Al substituting for Zn (next to 1 Ge and 4 Zn) in Sr2Zn5Ge3 (Cmm2) (1 in 15) was studied in optB86b-vdW (remark: doubtful: it includes the strain energy of another functional's geometry), where its substitution energy equals -0.02 eV. Within DFT-PBEsol, a Rh_{Mo} center in tetragonal SrMoO₄ (dopant: Rh, 12.5%) is found to have a net spin moment of the cell of 1 μB and a largest spin moment on one atom of 0.359 μB. MgSc₂SnO₆(10-10) surface (P-3m1, trigonal) (8.7 Å slab) was studied in DFT-PBEsol, where its ionization potential equals 5.38 eV. Within AM05, a Liᵢ× center in BiCrF₆ (R-3, rhombohedral) (32-atom supercell) is found to have a theoretical widest gap near the Fermi level of 1.315 eV and a theoretical gap between filled and empty levels of 0.000 eV.